Mn2CoO3 in Immm, (001) surface, 13.4 Å film by PBE => magnetic moment per atom 2.0 μB per atom
monoclinic AuNiPdPt in Cm by PW91 => magnetic moment per atom 0.3 μB per atom
bcc iron in Im-3m, (001) facet, thickness t = 9.9 Å by PW91 => magnetic moment per atom 2.5 μB per atom
tetrataenite (FeNi), (110) facet, thickness t = 8.7 Å by r2SCAN => magnetic moment per atom 1.8 μB per atom
monoclinic CoFeNi₂ in Cm by LAK => magnetic moment per atom 1.6 μB per atom
cobalt aluminide, (100) thin film, thickness ≈ 8 Å, indices referred to the ordered cell by WC => magnetic moment per atom 0.3 μB per atom
hexagonal AgCo in P-6m2 by WC => magnetic moment per atom 0.8 μB per atom
CoPd in R-3m by LDA => magnetic moment per atom 1.1 μB per atom [lab value: CoPd (Fm-3m): saturation moment per atom 1.16 μB (extrapolated to 0 K and infinite field, magnetic induction)]